Calculated properties

According to r2SCAN, Mo₂W₂SeTe₇ [Pm, no. 6] (-2% biaxial strain in the (001) plane) has a density of states within about 0.4 eV of the Fermi level of 0.250 states/eV per atom. According to PBE, V₅B₂Si [I4/mcm, no. 140] (-2% uniaxial strain along [110]) has a density of states within about 0.4 eV of the Fermi level of 0.448 states/eV per atom, an energy relative to the unstrained cell of 5.779 meV/atom and a uniaxial stress, positive in tension of -8.332 GPa.